1. perovskite NaWO$_{3}$: r²SCAN shear modulus 114 GPa, Young's modulus 294 GPa
2. Ti3W4B8 [Imm2]: r²SCAN bulk modulus 307 GPa
3. LiAt [Fm$\bar{3}$m], type: zinc blende: the RPA on a second structure type (on r2SCAN's orbitals) relative energy of the zinc-blende form by the RPA -1 meV per atom, absolute RPA energy difference from the zinc-blende form 1 meV per atom
4. Ag$_{3}$Ga$_{2}$P$_{3}$ [Cmc2$_{1}$]: r2SCAN+rVV10 magnetic moment 0.0 μB per atom